First-principles data

Crystal	System	Functional	Remark	Result
V_O in low-density a-InGaZnO4 (4.75 g/cm³)	168-atom cell, configuration 7	HISS + transition-state theory with r²SCAN prefactors	a learned potential made the glass; not checked against measurements	base-10 logarithm of the defect diffusivity in cm²/s at 100 °C in the +2 charge state -26.1; base-10 logarithm of the defect diffusivity in cm²/s at 200 °C in the +2 charge state -21.3; base-10 logarithm of the defect diffusivity in cm²/s at 300 °C in the +2 charge state -18.1; base-10 logarithm of the defect diffusivity in cm²/s at 400 °C in the +2 charge state -15.9
methylated amorphous SiO2 as a model for SiOCH, with 2.8 Si–CH3 nm⁻² and 1.4 OH nm⁻²	RuO4 adsorbed, 1.45 nm² supercell	transition-state theory on HSE06-D3(BJ)//r²SCAN+rVV10	not checked against measurements; a lower, reacted state exists; one patch of a glass that a learned potential made; the slab may have a lower form	Arrhenius desorption activation energy of the intact molecule at 250 °C 0.59 eV; log10 of the first-order rate constant for molecular desorption in s⁻¹ at 150 °C 8.4; log10 of the first-order rate constant for molecular desorption in s⁻¹ at 250 °C 9.8; log10 of the first-order rate constant for molecular desorption in s⁻¹ at 350 °C 10.6; log10 of the first-order rate constant for molecular desorption in s⁻¹ at 450 °C 11.3